Calculated properties

Q: What does r2SCAN+rVV10 give for an antipolar Pbca ZrO₂ (001) slab in vacuum (6 cation layers) (hkl in the 10.1 × 5.3 × 5.1 Å cell setting, 5 H₂O/53 Å² adsorbed on each face) (remark: not checked against measurements; some molecules are loosely bound and turn easily; sensitive to the arrangement of H; the k-mesh can miss a band edge)?
A: The ionisation energy (face with the higher vacuum level) is 6.59 eV, the ionisation energy (face with the lower vacuum level) is 5.55 eV, the electron affinity (face with the higher vacuum level) is 2.21 eV, the electron affinity (face with the lower vacuum level) is 1.17 eV and the computed band gap (counting any surface states) is 4.4 eV.

Q: What does one-shot HSE06 on r2SCAN+rVV10 orbitals and geometries give for an antipolar Pbca HfO₂ (210) slab in vacuum (5 cation layers) (indexed with a = 10.0 Å, b = 5.2 Å, c = 5.0 Å, no adsorbates) (remark: this method missed its lab check; the k-mesh can miss a band edge)?
A: The ionisation energy (from the bulk band edge, face with the higher vacuum level) is 7.25 eV and the ionisation energy (from the bulk band edge, face with the lower vacuum level) is 7.16 eV.

Q: What does r2SCAN+rVV10 give for a slab model of the monoclinic Hf₀.₅Zr₀.₅O₂ (-101) surface (P21/c, free-standing, 8 cation layers) (alternating planes of hafnium and zirconium, uptake of 3 HF per 35 Å² cell on each face) (remark: not checked against measurements; sensitive to the arrangement of H; the k-mesh can miss a band edge)?
A: The ionisation energy (mean of both faces) is 8.07 eV, the electron affinity (mean of both faces) is 3.73 eV and the computed band gap (counting any surface states) is 4.3 eV.

Task: estimate the one-shot HSE06 on r2SCAN+rVV10 orbitals and geometries result for a (11-20) slab in vacuum with 10 cation layers cleaved from bulk wurtzite AlN (space group P6_3mc) (+2% in-plane biaxial strain, unpassivated) (remark: this method missed its lab check; the k-mesh can miss a band edge).
Answer: ionisation energy (from the bulk band edge, mean of both faces) 6.89 eV

Q: What does one-shot HSE06 on r2SCAN+rVV10 orbitals and geometries give for a (11-20) slab in vacuum with 10 cation layers cleaved from bulk wurtzite GaN (space group P6_3mc) (uncovered surfaces) (remark: this method missed its lab check; the k-mesh can miss a band edge)?
A: The ionisation energy (from the bulk band edge, mean of both faces) is 6.62 eV.

Task: estimate the HSE06 on r2SCAN+rVV10 geometries result for a freestanding anatase-phase (I41/amd) TiO₂ nanosheet with (001) faces and 5 cation layers (uncovered surfaces) (remark: this method missed its lab check; the k-mesh can miss a band edge).
Answer: ionisation energy (from the bulk band edge, mean of both faces) 7.93 eV

Q: What does HSE06 on r2SCAN+rVV10 geometries give for a free-standing (100) film of 6 cation layers cut from cubic (fluorite, Fm-3m) CeO2 (with 1 H2O taken up on each face per 29 Å² cell) (remark: not checked against measurements; sensitive to the arrangement of H; the k-mesh can miss a band edge)?
A: The ionisation energy (mean of both faces) is 7.33 eV, the electron affinity (mean of both faces) is 3.85 eV and the computed band gap (counting any surface states) is 3.5 eV.